Simulation summary

Within r2SCAN+rVV10, Ga3Te3I in Pnma is found to have a hydrostatic pressure coefficient of the energy gap of -15.5 meV/GPa, a theoretical slope of Eg versus the natural logarithm of volume of 0.26 eV, a theoretical slope of the minimum direct gap vs. ln(V/V0) of 0.16 eV and an incompressibility K of 17.1 GPa.